We ran DFT-r2SCAN on Sc₂CuZn₂ (C2/m) and found that its elastic constant C46 is 13.1 GPa. We ran r2SCAN+rVV10 on Mg₃Ga₂Se₆ (R3) and found that its Ga 4s orbital occupancy per atom is 1.0, its Ga 4s-band center vs. VBM (occupied states) is -7.13 eV, its Ga 4p orbital occupancy per atom is 1.7, its Se 4p orbital occupancy per atom is 4.9 and its Se 4p-band center vs. VBM (occupied states) is -2.06 eV.